Relaxed structures from a DFT study of TaCp(CO)4 adsorbed on N-terminated ε-TaN(10-11)

They can include metastable forms and reference structures, such as a clean host or a free molecule. Learned potentials proposed many of the starting structures, and made any amorphous part.

A slab (C9H5N84O4Ta85), relaxed in rev-vdW-DF2 with the first 98 atoms held:
187
Lattice="14.9646 0 0 -5.2147 13.088 0 0 0 27.5" pbc="T T F"
N 11.251 1.442 6
N 1.955 3.312 6
N 7.623 5.182 6
N -1.673 7.051 6
N 3.996 8.921 6
N 9.664 10.791 6
N 0.368 12.661 6
Ta 7.607 0.112 6.553
Ta 13.276 1.981 6.553
Ta 3.98 3.851 6.553
Ta 9.648 5.721 6.553
Ta 0.352 7.59 6.553
Ta 6.02 9.46 6.553
Ta -3.276 11.33 6.553
N 3.023 0.073 6.961
Ta 1.599 1.541 6.961
N 8.692 1.943 6.961
Ta 7.267 3.411 6.961
N -0.604 3.812 6.961
Ta -2.029 5.281 6.961
N 5.064 5.682 6.961
Ta 3.64 7.15 6.961
N 10.732 7.552 6.961
Ta 9.308 9.02 6.961
N 1.436 9.422 6.961
Ta 0.012 10.89 6.961
N 7.105 11.291 6.961
Ta 5.68 12.76 6.961
Ta 4.886 1.101 7.369
Ta 10.555 2.971 7.369
Ta 1.259 4.841 7.369
Ta 6.927 6.711 7.369
Ta -2.369 8.58 7.369
Ta 3.3 10.45 7.369
Ta 8.968 12.32 7.369
N -0.182 1.239 7.922
N 5.487 3.109 7.922
N 11.155 4.979 7.922
N 1.859 6.848 7.922
N 7.527 8.718 7.922
N -1.769 10.588 7.922
N 3.9 12.457 7.922
N 6.716 0.673 8.447
N 12.385 2.542 8.447
N 3.089 4.412 8.447
N 8.757 6.282 8.447
N -0.539 8.151 8.447
N 5.129 10.021 8.447
N -4.167 11.891 8.447
Ta 8.741 1.212 9
Ta -0.555 3.081 9
Ta 5.113 4.951 9
Ta 10.782 6.821 9
Ta 1.486 8.69 9
Ta 7.154 10.56 9
Ta -2.142 12.43 9
Ta 12.029 0.772 9.408
N 4.157 1.173 9.408
Ta 2.733 2.641 9.408
N 9.826 3.043 9.408
Ta 8.401 4.511 9.408
N 0.529 4.912 9.408
Ta -0.895 6.381 9.408
N 6.198 6.782 9.408
Ta 4.773 8.251 9.408
N -3.098 8.652 9.408
Ta 10.442 10.12 9.408
N 2.57 10.521 9.408
Ta 1.146 11.99 9.408
N 8.239 12.391 9.408
Ta 0.352 0.332 9.816
Ta 6.02 2.201 9.816
Ta 11.689 4.071 9.816
Ta 2.393 5.941 9.816
Ta 8.061 7.811 9.816
Ta -1.235 9.68 9.816
Ta 4.433 11.55 9.816
N 10.248 0.469 10.369
N 0.952 2.339 10.369
N 6.62 4.209 10.369
N 12.289 6.078 10.369
N 2.993 7.948 10.369
N 8.661 9.818 10.369
N -0.635 11.688 10.369
N 7.85 1.772 10.894
N -1.446 3.642 10.894
N 4.223 5.512 10.894
N 9.891 7.382 10.894
N 0.595 9.251 10.894
N 6.263 11.121 10.894
N -3.033 12.991 10.894
Ta 4.206 0.442 11.447
Ta 9.875 2.312 11.447
Ta 0.579 4.181 11.447
Ta 6.247 6.051 11.447
Ta -3.049 7.921 11.447
Ta 2.619 9.79 11.447
Ta 8.288 11.66 11.447
Ta 9.555 5.601 11.847
N 7.336 7.865 11.844
Ta -3.384 11.217 11.844
N 14.584 0.395 11.855
Ta 13.171 1.867 11.853
N 5.295 2.264 11.853
Ta 3.886 3.739 11.855
N 10.967 4.133 11.855
N 1.668 6.023 11.867
Ta 0.246 7.486 11.858
Ta 5.925 9.348 11.866
N -1.963 9.753 11.858
N 3.705 11.62 11.858
Ta 2.279 13.082 11.855
Ta 1.483 1.429 12.266
Ta 7.153 3.295 12.261
Ta 12.825 5.17 12.265
Ta 3.533 7.059 12.29
Ta 9.206 8.9 12.257
Ta -0.108 10.787 12.266
Ta 5.569 12.654 12.265
N 11.385 1.578 12.801
N 2.092 3.447 12.795
N 7.768 5.302 12.784
N -1.538 7.185 12.797
N 4.143 9.06 12.837
N 9.798 10.918 12.793
N 0.48 12.789 12.794
N 3.301 0.968 13.333
N 8.966 2.826 13.319
N -0.322 4.7 13.333
N 11.019 8.433 13.326
N 1.724 10.309 13.315
N 5.362 6.551 13.378
N 7.392 12.197 13.374
Ta 5.387 1.583 13.927
Ta 11.056 3.47 13.928
Ta 1.735 5.365 13.944
Ta 7.451 7.189 13.904
Ta -1.885 9.092 13.942
Ta 9.456 12.816 13.929
Ta 3.815 10.896 13.967
Ta 8.528 1.043 14.245
Ta 7.056 10.347 14.219
N 4.789 12.776 14.22
N 0.761 1.545 14.323
Ta -0.738 2.896 14.261
N 6.45 3.403 14.32
Ta 4.932 4.737 14.266
N 12.101 5.292 14.321
Ta 10.604 6.639 14.27
N 2.748 7.192 14.303
N 8.521 8.981 14.319
N -0.891 10.913 14.272
Ta -2.355 12.26 14.256
Ta 1.282 8.55 14.357
Ta 2.65 2.613 14.588
Ta 8.338 4.46 14.582
Ta -0.971 6.355 14.594
Ta 10.364 10.08 14.593
Ta 1.075 11.873 14.643
Ta 11.909 0.734 14.701
Ta 4.746 8.123 14.723
N 6.798 0.677 15.14
N 12.477 2.57 15.15
N 3.15 4.436 15.149
N 8.85 6.29 15.156
N -0.512 8.168 15.185
N 5.362 9.99 15.178
N -4.096 11.906 15.16
C 2.643 10.763 15.779
O 1.356 10.252 15.94
H 4.372 5.816 16.455
O 11.354 0.015 16.597
C 4.765 6.827 16.642
C 5.31 12.211 16.816
H 6.981 6.547 16.996
Ta 4.358 10.522 17.08
H 2.76 7.668 17.243
C 6.059 7.064 17.257
C 3.845 7.768 17.277
C 5.937 8.03 18.24
C 4.558 8.437 18.324
C 2.737 11.147 18.254
O 1.792 11.521 18.807
H 6.741 8.401 18.874
C 5.271 11.171 18.867
H 4.077 8.795 19.232
O 5.765 11.608 19.82

A slab (C9H5N84O4Ta85), relaxed in rev-vdW-DF2 with the first 98 atoms held:
187
Lattice="14.9646 0 0 -5.2147 13.088 0 0 0 27.5" pbc="T T F"
N 11.251 1.442 6
N 1.955 3.312 6
N 7.623 5.182 6
N -1.673 7.051 6
N 3.996 8.921 6
N 9.664 10.791 6
N 0.368 12.661 6
Ta 7.607 0.112 6.553
Ta 13.276 1.981 6.553
Ta 3.98 3.851 6.553
Ta 9.648 5.721 6.553
Ta 0.352 7.59 6.553
Ta 6.02 9.46 6.553
Ta -3.276 11.33 6.553
N 3.023 0.073 6.961
Ta 1.599 1.541 6.961
N 8.692 1.943 6.961
Ta 7.267 3.411 6.961
N -0.604 3.812 6.961
Ta -2.029 5.281 6.961
N 5.064 5.682 6.961
Ta 3.64 7.15 6.961
N 10.732 7.552 6.961
Ta 9.308 9.02 6.961
N 1.436 9.422 6.961
Ta 0.012 10.89 6.961
N 7.105 11.291 6.961
Ta 5.68 12.76 6.961
Ta 4.886 1.101 7.369
Ta 10.555 2.971 7.369
Ta 1.259 4.841 7.369
Ta 6.927 6.711 7.369
Ta -2.369 8.58 7.369
Ta 3.3 10.45 7.369
Ta 8.968 12.32 7.369
N -0.182 1.239 7.922
N 5.487 3.109 7.922
N 11.155 4.979 7.922
N 1.859 6.848 7.922
N 7.527 8.718 7.922
N -1.769 10.588 7.922
N 3.9 12.457 7.922
N 6.716 0.673 8.447
N 12.385 2.542 8.447
N 3.089 4.412 8.447
N 8.757 6.282 8.447
N -0.539 8.151 8.447
N 5.129 10.021 8.447
N -4.167 11.891 8.447
Ta 8.741 1.212 9
Ta -0.555 3.081 9
Ta 5.113 4.951 9
Ta 10.782 6.821 9
Ta 1.486 8.69 9
Ta 7.154 10.56 9
Ta -2.142 12.43 9
Ta 12.029 0.772 9.408
N 4.157 1.173 9.408
Ta 2.733 2.641 9.408
N 9.826 3.043 9.408
Ta 8.401 4.511 9.408
N 0.529 4.912 9.408
Ta -0.895 6.381 9.408
N 6.198 6.782 9.408
Ta 4.773 8.251 9.408
N -3.098 8.652 9.408
Ta 10.442 10.12 9.408
N 2.57 10.521 9.408
Ta 1.146 11.99 9.408
N 8.239 12.391 9.408
Ta 0.352 0.332 9.816
Ta 6.02 2.201 9.816
Ta 11.689 4.071 9.816
Ta 2.393 5.941 9.816
Ta 8.061 7.811 9.816
Ta -1.235 9.68 9.816
Ta 4.433 11.55 9.816
N 10.248 0.469 10.369
N 0.952 2.339 10.369
N 6.62 4.209 10.369
N 12.289 6.078 10.369
N 2.993 7.948 10.369
N 8.661 9.818 10.369
N -0.635 11.688 10.369
N 7.85 1.772 10.894
N -1.446 3.642 10.894
N 4.223 5.512 10.894
N 9.891 7.382 10.894
N 0.595 9.251 10.894
N 6.263 11.121 10.894
N -3.033 12.991 10.894
Ta 4.206 0.442 11.447
Ta 9.875 2.312 11.447
Ta 0.579 4.181 11.447
Ta 6.247 6.051 11.447
Ta -3.049 7.921 11.447
Ta 2.619 9.79 11.447
Ta 8.288 11.66 11.447
N 1.669 5.996 11.848
Ta 5.911 9.347 11.843
N 14.593 0.392 11.861
Ta 13.185 1.87 11.86
N 5.297 2.262 11.859
Ta 3.885 3.732 11.851
N 10.963 4.153 11.867
Ta 9.542 5.615 11.854
Ta 0.259 7.478 11.862
N 7.33 7.881 11.856
N -1.963 9.75 11.862
Ta -3.39 11.212 11.858
N 3.702 11.615 11.858
Ta 2.289 13.086 11.856
Ta 1.485 1.424 12.267
Ta 7.155 3.3 12.268
Ta 12.833 5.186 12.282
Ta 3.539 7.031 12.254
Ta 9.176 8.92 12.259
Ta -0.097 10.784 12.261
Ta 5.566 12.648 12.269
N 11.39 1.58 12.796
N 2.097 3.434 12.789
N 7.761 5.317 12.797
N -1.522 7.202 12.836
N 4.129 9.049 12.791
N 9.774 10.918 12.804
N 0.505 12.797 12.806
N 3.3 0.959 13.324
N 8.974 2.829 13.333
N 5.35 6.564 13.329
N 10.996 8.449 13.281
N 7.386 12.185 13.338
N -0.313 4.673 13.382
N 1.725 10.321 13.356
Ta 5.382 1.601 13.936
Ta 11.032 3.504 13.941
Ta 1.769 5.328 13.92
Ta 7.416 7.219 13.943
Ta -1.886 9.05 13.946
Ta 3.779 10.949 13.932
Ta 9.474 12.794 13.939
Ta 1.373 8.485 14.198
N -0.874 10.906 14.246
Ta -2.345 12.259 14.249
Ta 8.558 1.03 14.269
N 0.782 1.527 14.333
Ta -0.738 2.871 14.277
N 6.429 3.424 14.327
Ta 4.933 4.774 14.273
N 12.05 5.329 14.289
N 2.843 7.122 14.307
N 8.413 9.046 14.274
Ta 6.937 10.389 14.256
N 4.843 12.77 14.324
Ta 10.601 6.704 14.362
Ta 11.953 0.75 14.589
Ta 2.666 2.598 14.589
Ta 8.328 4.488 14.598
Ta 4.688 8.211 14.59
Ta 10.392 9.984 14.624
Ta -0.941 6.29 14.713
Ta 1.044 11.947 14.663
N 6.809 0.69 15.157
N 12.454 2.575 15.15
N 3.174 4.428 15.158
N 8.792 6.296 15.18
N -0.333 8.239 15.21
N 5.195 10.038 15.163
N -4.068 11.86 15.161
C -2.971 8.516 15.711
O 10.632 8.343 15.93
O -1.078 5.001 16.54
O 0.559 10.901 16.619
C -1.352 6.16 16.899
C -0.31 10.132 16.885
Ta -1.268 8.219 17.228
C 0.765 7.729 17.65
O 1.867 7.504 17.906
H 10.764 8.618 18.293
H -2.555 10.742 18.548
C -3.202 8.603 18.721
C -2.328 9.724 18.856
C -2.546 7.468 19.246
H 12.023 6.457 19.257
C -1.113 9.267 19.429
C -1.241 7.852 19.645
H -0.254 9.877 19.697
H -0.498 7.205 20.104

A slab (C9H5N84O4Ta85), relaxed in rev-vdW-DF2 with the first 98 atoms held:
187
Lattice="14.9646 0 0 -5.2147 13.088 0 0 0 27.5" pbc="T T F"
N 11.251 1.442 6
N 1.955 3.312 6
N 7.623 5.182 6
N -1.673 7.051 6
N 3.996 8.921 6
N 9.664 10.791 6
N 0.368 12.661 6
Ta 7.607 0.112 6.553
Ta 13.276 1.981 6.553
Ta 3.98 3.851 6.553
Ta 9.648 5.721 6.553
Ta 0.352 7.59 6.553
Ta 6.02 9.46 6.553
Ta -3.276 11.33 6.553
N 3.023 0.073 6.961
Ta 1.599 1.541 6.961
N 8.692 1.943 6.961
Ta 7.267 3.411 6.961
N -0.604 3.812 6.961
Ta -2.029 5.281 6.961
N 5.064 5.682 6.961
Ta 3.64 7.15 6.961
N 10.732 7.552 6.961
Ta 9.308 9.02 6.961
N 1.436 9.422 6.961
Ta 0.012 10.89 6.961
N 7.105 11.291 6.961
Ta 5.68 12.76 6.961
Ta 4.886 1.101 7.369
Ta 10.555 2.971 7.369
Ta 1.259 4.841 7.369
Ta 6.927 6.711 7.369
Ta -2.369 8.58 7.369
Ta 3.3 10.45 7.369
Ta 8.968 12.32 7.369
N -0.182 1.239 7.922
N 5.487 3.109 7.922
N 11.155 4.979 7.922
N 1.859 6.848 7.922
N 7.527 8.718 7.922
N -1.769 10.588 7.922
N 3.9 12.457 7.922
N 6.716 0.673 8.447
N 12.385 2.542 8.447
N 3.089 4.412 8.447
N 8.757 6.282 8.447
N -0.539 8.151 8.447
N 5.129 10.021 8.447
N -4.167 11.891 8.447
Ta 8.741 1.212 9
Ta -0.555 3.081 9
Ta 5.113 4.951 9
Ta 10.782 6.821 9
Ta 1.486 8.69 9
Ta 7.154 10.56 9
Ta -2.142 12.43 9
Ta 12.029 0.772 9.408
N 4.157 1.173 9.408
Ta 2.733 2.641 9.408
N 9.826 3.043 9.408
Ta 8.401 4.511 9.408
N 0.529 4.912 9.408
Ta -0.895 6.381 9.408
N 6.198 6.782 9.408
Ta 4.773 8.251 9.408
N -3.098 8.652 9.408
Ta 10.442 10.12 9.408
N 2.57 10.521 9.408
Ta 1.146 11.99 9.408
N 8.239 12.391 9.408
Ta 0.352 0.332 9.816
Ta 6.02 2.201 9.816
Ta 11.689 4.071 9.816
Ta 2.393 5.941 9.816
Ta 8.061 7.811 9.816
Ta -1.235 9.68 9.816
Ta 4.433 11.55 9.816
N 10.248 0.469 10.369
N 0.952 2.339 10.369
N 6.62 4.209 10.369
N 12.289 6.078 10.369
N 2.993 7.948 10.369
N 8.661 9.818 10.369
N -0.635 11.688 10.369
N 7.85 1.772 10.894
N -1.446 3.642 10.894
N 4.223 5.512 10.894
N 9.891 7.382 10.894
N 0.595 9.251 10.894
N 6.263 11.121 10.894
N -3.033 12.991 10.894
Ta 4.206 0.442 11.447
Ta 9.875 2.312 11.447
Ta 0.579 4.181 11.447
Ta 6.247 6.051 11.447
Ta -3.049 7.921 11.447
Ta 2.619 9.79 11.447
Ta 8.288 11.66 11.447
N 1.669 5.996 11.848
Ta 5.911 9.347 11.843
N 14.593 0.392 11.861
Ta 13.185 1.87 11.86
N 5.297 2.262 11.859
Ta 3.885 3.732 11.851
N 10.963 4.153 11.867
Ta 9.542 5.615 11.854
Ta 0.259 7.478 11.862
N 7.33 7.881 11.856
N -1.963 9.75 11.862
Ta -3.39 11.212 11.857
N 3.702 11.615 11.858
Ta 2.289 13.086 11.856
Ta 1.485 1.424 12.267
Ta 7.155 3.3 12.268
Ta 12.833 5.186 12.282
Ta 3.539 7.031 12.254
Ta 9.176 8.92 12.259
Ta -0.097 10.784 12.261
Ta 5.566 12.648 12.269
N 11.39 1.58 12.796
N 2.097 3.434 12.789
N 7.761 5.317 12.797
N -1.522 7.202 12.836
N 4.129 9.049 12.791
N 9.774 10.918 12.804
N 0.505 12.797 12.806
N 3.3 0.959 13.324
N 8.974 2.829 13.334
N 5.35 6.564 13.329
N 10.996 8.449 13.281
N 7.386 12.185 13.338
N -0.313 4.673 13.382
N 1.725 10.321 13.356
Ta 5.382 1.601 13.936
Ta 11.032 3.504 13.941
Ta 1.769 5.328 13.919
Ta 7.416 7.219 13.943
Ta -1.886 9.05 13.946
Ta 3.779 10.949 13.932
Ta 9.474 12.794 13.939
Ta 1.373 8.485 14.198
N -0.874 10.906 14.245
Ta -2.345 12.259 14.248
Ta 8.558 1.03 14.269
N 0.782 1.527 14.333
Ta -0.738 2.871 14.277
N 6.429 3.424 14.327
Ta 4.933 4.774 14.273
N 12.05 5.329 14.289
N 2.843 7.122 14.307
N 8.413 9.046 14.274
Ta 6.937 10.389 14.256
N 4.843 12.77 14.324
Ta 10.601 6.704 14.362
Ta 11.953 0.75 14.589
Ta 2.666 2.598 14.589
Ta 8.329 4.488 14.598
Ta 4.688 8.211 14.59
Ta 10.392 9.984 14.624
Ta -0.941 6.29 14.713
Ta 1.043 11.947 14.663
N 6.809 0.689 15.157
N 12.454 2.575 15.15
N 3.174 4.428 15.158
N 8.792 6.296 15.181
N -0.333 8.239 15.21
N 5.195 10.038 15.163
N -4.068 11.86 15.161
C -2.971 8.516 15.711
O 10.632 8.343 15.93
O -1.077 5.002 16.542
O 0.559 10.902 16.619
C -1.351 6.162 16.899
C -0.312 10.135 16.884
Ta -1.268 8.22 17.228
C 0.767 7.734 17.649
O 1.871 7.514 17.902
H 10.761 8.561 18.292
H -2.604 10.722 18.521
C -3.205 8.572 18.721
C -2.355 9.713 18.84
H 12.067 6.439 19.281
C -2.524 7.458 19.259
C -1.131 9.29 19.42
C -1.227 7.874 19.651
H -0.285 9.92 19.68
H -0.47 7.25 20.117

A slab (C9H5N84O4Ta85), relaxed in rev-vdW-DF2 with the first 98 atoms held:
187
Lattice="14.9646 0 0 -5.2147 13.088 0 0 0 27.5" pbc="T T F"
N 11.251 1.442 6
N 1.955 3.312 6
N 7.623 5.182 6
N -1.673 7.051 6
N 3.996 8.921 6
N 9.664 10.791 6
N 0.368 12.661 6
Ta 7.607 0.112 6.553
Ta 13.276 1.981 6.553
Ta 3.98 3.851 6.553
Ta 9.648 5.721 6.553
Ta 0.352 7.59 6.553
Ta 6.02 9.46 6.553
Ta -3.276 11.33 6.553
N 3.023 0.073 6.961
Ta 1.599 1.541 6.961
N 8.692 1.943 6.961
Ta 7.267 3.411 6.961
N -0.604 3.812 6.961
Ta -2.029 5.281 6.961
N 5.064 5.682 6.961
Ta 3.64 7.15 6.961
N 10.732 7.552 6.961
Ta 9.308 9.02 6.961
N 1.436 9.422 6.961
Ta 0.012 10.89 6.961
N 7.105 11.291 6.961
Ta 5.68 12.76 6.961
Ta 4.886 1.101 7.369
Ta 10.555 2.971 7.369
Ta 1.259 4.841 7.369
Ta 6.927 6.711 7.369
Ta -2.369 8.58 7.369
Ta 3.3 10.45 7.369
Ta 8.968 12.32 7.369
N -0.182 1.239 7.922
N 5.487 3.109 7.922
N 11.155 4.979 7.922
N 1.859 6.848 7.922
N 7.527 8.718 7.922
N -1.769 10.588 7.922
N 3.9 12.457 7.922
N 6.716 0.673 8.447
N 12.385 2.542 8.447
N 3.089 4.412 8.447
N 8.757 6.282 8.447
N -0.539 8.151 8.447
N 5.129 10.021 8.447
N -4.167 11.891 8.447
Ta 8.741 1.212 9
Ta -0.555 3.081 9
Ta 5.113 4.951 9
Ta 10.782 6.821 9
Ta 1.486 8.69 9
Ta 7.154 10.56 9
Ta -2.142 12.43 9
Ta 12.029 0.772 9.408
N 4.157 1.173 9.408
Ta 2.733 2.641 9.408
N 9.826 3.043 9.408
Ta 8.401 4.511 9.408
N 0.529 4.912 9.408
Ta -0.895 6.381 9.408
N 6.198 6.782 9.408
Ta 4.773 8.251 9.408
N -3.098 8.652 9.408
Ta 10.442 10.12 9.408
N 2.57 10.521 9.408
Ta 1.146 11.99 9.408
N 8.239 12.391 9.408
Ta 0.352 0.332 9.816
Ta 6.02 2.201 9.816
Ta 11.689 4.071 9.816
Ta 2.393 5.941 9.816
Ta 8.061 7.811 9.816
Ta -1.235 9.68 9.816
Ta 4.433 11.55 9.816
N 10.248 0.469 10.369
N 0.952 2.339 10.369
N 6.62 4.209 10.369
N 12.289 6.078 10.369
N 2.993 7.948 10.369
N 8.661 9.818 10.369
N -0.635 11.688 10.369
N 7.85 1.772 10.894
N -1.446 3.642 10.894
N 4.223 5.512 10.894
N 9.891 7.382 10.894
N 0.595 9.251 10.894
N 6.263 11.121 10.894
N -3.033 12.991 10.894
Ta 4.206 0.442 11.447
Ta 9.875 2.312 11.447
Ta 0.579 4.181 11.447
Ta 6.247 6.051 11.447
Ta -3.049 7.921 11.447
Ta 2.619 9.79 11.447
Ta 8.288 11.66 11.447
Ta 13.18 1.864 11.848
Ta 0.242 7.476 11.844
N 14.597 0.394 11.854
N 5.299 2.279 11.866
Ta 3.88 3.746 11.861
N 10.959 4.118 11.863
Ta 9.558 5.609 11.864
N 1.661 6.012 11.857
N 7.334 7.889 11.858
Ta 5.905 9.344 11.853
N -1.966 9.743 11.854
Ta -3.378 11.216 11.855
N 3.713 11.607 11.855
Ta 2.302 13.084 11.855
Ta 1.49 1.43 12.266
Ta 7.162 3.32 12.286
Ta 12.821 5.148 12.267
Ta 3.512 7.046 12.258
Ta 9.197 8.921 12.269
Ta -0.101 10.778 12.267
Ta 5.567 12.645 12.26
N 11.394 1.571 12.798
N 2.096 3.447 12.797
N 7.762 5.342 12.802
N -1.54 7.175 12.793
N 4.106 9.043 12.8
N 9.801 10.928 12.803
N 0.507 12.796 12.799
N 3.312 0.962 13.335
N -0.32 4.693 13.324
N 5.333 6.571 13.291
N 1.718 10.316 13.337
N 7.385 12.181 13.307
N 8.978 2.818 13.44
N 11.024 8.46 13.369
Ta 5.368 1.632 13.939
Ta 11.049 3.424 13.94
Ta 1.741 5.348 13.942
Ta 7.428 7.18 13.933
Ta -1.872 9.073 13.928
Ta 3.815 10.916 13.933
Ta 9.481 12.812 13.929
Ta 8.552 0.958 14.248
Ta 10.686 6.631 14.21
N 8.42 9.045 14.239
Ta 6.954 10.397 14.247
N 0.778 1.546 14.322
Ta -0.718 2.895 14.265
N 6.405 3.462 14.325
N 12.134 5.237 14.318
N 2.743 7.172 14.27
Ta 1.278 8.521 14.258
N -0.821 10.893 14.324
Ta -2.317 12.245 14.262
N 4.876 12.733 14.321
Ta 4.927 4.822 14.372
Ta 11.997 0.698 14.586
Ta 2.667 2.618 14.596
Ta -0.979 6.34 14.595
Ta 4.72 8.111 14.627
Ta 1.066 11.96 14.591
Ta 8.329 4.448 14.685
Ta 10.334 10.078 14.706
N 5.233 9.988 15.143
N 6.801 0.7 15.152
N 12.514 2.527 15.151
N 3.122 4.431 15.179
N 8.976 6.322 15.16
N -0.464 8.161 15.163
N -4.063 11.914 15.154
C 6.309 6.711 15.731
O 4.96 6.494 15.943
H 10.147 2.572 16.088
C 9.918 3.655 16.247
O 9.92 9.242 16.584
C 8.555 3.891 16.878
H 11.934 4.418 16.906
H 7.864 3.047 17.007
C 9.165 8.354 16.988
C 10.861 4.401 17.087
Ta 8.017 6.784 17.145
C 6.489 7.991 17.837
C 8.789 4.748 18.063
C 10.21 5.029 18.115
O 5.599 8.662 18.16
H 10.688 5.634 18.886
H 8.229 4.532 18.976
C 8.04 6.971 19.232
O 8.097 7.054 20.386
